Simulation summary

Calculations on Cl at a vacancy trap on the Nb sublattice of niobium boride NbB2 [P6/mmm, No. 191] with RPBE on rescaled r2SCAN geometries (remark: not checked against measurements; the real crystal is probably full of vacancies, unlike this ideal one; the small cell strains the interstitial, raising its energy) yield a base-10 logarithm of the number of vacancies per host atom needed to bind half of the chlorine atoms at 100 °C of -68.8, a base-10 logarithm of the number of vacancies per host atom needed to bind half of the chlorine atoms at 400 °C of -38.7 and a base-10 logarithm of the number of vacancies per host atom needed to bind half of the chlorine atoms at 800 °C of -24.7.
With r²SCAN, we obtain for Cl at a vacancy trap on the Ti sublattice of titanium nitride Ti2N [P4_2/mnm, No. 136] (remark: not checked against measurements; the lowest interstitial has a host atom off its site, which may take a high barrier to reach; in the undisturbed crystal it would dissolve less, bind to vacancies more strongly and perhaps move faster) a base-10 logarithm of the number of vacancies per host atom needed to bind half of the chlorine atoms at 100 °C of -34.4, a base-10 logarithm of the number of vacancies per host atom needed to bind half of the chlorine atoms at 400 °C of -19.2 and a base-10 logarithm of the number of vacancies per host atom needed to bind half of the chlorine atoms at 800 °C of -12.1.
With r²SCAN, we obtain for Cl at a vacancy trap on the Al sublattice of intermetallic NbAl3 [I4/mmm, No. 139] (the lowest of the inequivalent Al sites) (remark: not checked against measurements) a base-10 logarithm of the number of vacancies per host atom needed to bind half of the chlorine atoms at 100 °C of -61.9, a base-10 logarithm of the number of vacancies per host atom needed to bind half of the chlorine atoms at 400 °C of -34.4 and a base-10 logarithm of the number of vacancies per host atom needed to bind half of the chlorine atoms at 800 °C of -21.6.
Calculations on Cl at a vacancy trap on the N sublattice of niobium nitride Nb4N3 [I4/mmm, No. 139] (the lowest of the inequivalent N sites) with RPBE on rescaled r2SCAN geometries (remark: not checked against measurements; includes the vacancy's move to another kind of site) yield a base-10 logarithm of the number of vacancies per host atom needed to bind half of the chlorine atoms at 100 °C of -11.6, a base-10 logarithm of the number of vacancies per host atom needed to bind half of the chlorine atoms at 400 °C of -6.6 and a base-10 logarithm of the number of vacancies per host atom needed to bind half of the chlorine atoms at 800 °C of -4.3.